DFT results

Within PET-OMat-S (machine-learned potential), orthorhombic Al3AsPSb [No. 44] is found to have a K_0 of 64 GPa.
Within SevenNet-0+D3(BJ) (machine-learned potential), triclinic GeMg4N8Si3 [No. 1] is found to have a K_0 of 175 GPa.
CdNiS2 [Fd-3m] was studied in r2SCAN meta-GGA, where its K_0 equals 103 GPa.
Within EAM (force field), FeCoPd [Pmm2] is found to have a K_0 of 170 GPa.